First-principles data

Within PBEsol, tungsten disilicide (WSi2) in Immm (lattice fixed to that of TiSi2) is found to have a mean distance to the closest neighbouring atom of 2.623 Å and a mean distance between the tungsten site and the 12 closest atoms of 2.705 Å. B2InN3 in Fmm2 (lattice fixed to that of GaB2N3) was studied in r2SCAN+rVV10, where its mean distance to the closest neighbouring atom equals 1.502 Å and its mean distance between the indium site and the 3 closest atoms equals 1.963 Å. Within PBEsol, O9Pb3Ti2Zr in Pmm2 (uniaxial ε_[100] = +1.5%, ε_⊥ = 0) is found to have a mean distance to the closest neighbouring atom of 2.024 Å, a shortest Pb–X distance (X in the first shell) of 2.473 Å and a longest Pb bond length in the first coordination shell of 2.916 Å. Within PBEsol, a sheet of Hf2SnTiS8 is found to have a mean distance to the closest neighbouring atom of 2.473 Å, a thickness between the outermost atoms of 3.274 Å, a unit-cell edge length a of 3.556 Å, a lattice parameter b of 12.36 Å and a mean distance between the tin site and the 6 closest atoms of 2.569 Å.